First-principles data

PBEsol+DMFT gives Zr5TaCoGa2 (Cm) (close pair) a largest persistent d-electron local moment in the paramagnet of 0.076 Bohr magnetons and a max. d-shell μ$_{inst}$ of 1.445 Bohr magnetons.